Computed values

1. orthorhombic PbFeHf (Pnma): PET-OMat-S (machine-learned potential) formation energy 0.15 eV/atom
2. hexagonal Al₂Ta (P6₄22): HSE06 formation energy -0.10 eV/atom
3. MgZn2S3 (C222): LDA (remark: doubtful: it includes the strain energy of another functional's geometry) formation energy -1.09 eV/atom
4. Ag4Y3SbO4S4 (I4mm): SevenNet-0 (machine-learned potential) formation energy -1.60 eV/atom
5. BaSr2Sc2O6 (I4/mmm): SCAN+rVV10 (remark: doubtful: it includes the strain energy of another functional's geometry) formation energy -3.44 eV/atom
6. orthorhombic Al₄ScLa (Pmma): SevenNet-l3i5 (machine-learned potential) formation energy -0.48 eV/atom
7. hexagonal Al₃Au₂IrHf₃ (P6̄2m): HSE06 (remark: doubtful: it includes the strain energy of another functional's geometry) formation energy -0.84 eV/atom
8. rhombohedral ZnPb₃S₃Se (R3m): PBEsol formation energy -0.48 eV/atom
9. LiNaTa2O6 (Amm2): r2SCAN formation energy -2.88 eV/atom
10. hexagonal indium monobismuthide (InBi) (P6̄m2): AM05 formation energy 0.05 eV/atom
11. hexagonal TlLaSeTe (P6̄m2): PET-MAD-S 1.6 (machine-learned potential) formation energy -1.52 eV/atom
12. monoclinic InKS₂ (C2): PBEsol formation energy -0.87 eV/atom
13. rhombohedral In₂Sc₂C (R3̄m): r2SCAN+SOC formation energy -0.59 eV/atom
14. cubic MgAuY₂ (Fm3̄m): r2SCAN formation energy -0.47 eV/atom
15. tetragonal Sn₂CdSe₂Te (I4/mmm): OFR2 formation energy -0.39 eV/atom
16. tetragonal Ni₃PtFe₂Re₄ (P4mm): rMS-RPBEl (remark: doubtful: it includes the strain energy of another functional's geometry) formation energy 0.11 eV/atom
17. tetragonal CuRbC₂ (P4/mmm): r2SCAN+D3(BJ) formation energy 0.25 eV/atom
18. rhombohedral P₄Te₃ (R3̄m): PBEsol (remark: doubtful: it relaxed to a cell whose proportions differ from the given one's by over 8%) formation energy 0.17 eV/atom
19. SrLaAgZn (Cm): HSE06 (remark: doubtful: it includes the strain energy of another functional's geometry) formation energy -0.22 eV/atom
20. trigonal Sn₃Hf₂S₁₀ (P3̄m1): rev-vdW-DF2 formation energy -1.00 eV/atom
21. MnFe4Pt3Pd4 (Pmmm): optB88-vdW (remark: not the ground state; doubtful: it includes the strain energy of another functional's geometry) formation energy -0.15 eV/atom
22. monoclinic Ge₅Si₅C₂ (Cm): PBEsol formation energy 0.35 eV/atom
23. monoclinic WMoV₄Ti₂Ge₄ (Cm): HSE06 formation energy -0.17 eV/atom
24. Ti2AgAl3 (P63/mmc): PET-OMat-S (machine-learned potential) formation energy -0.30 eV/atom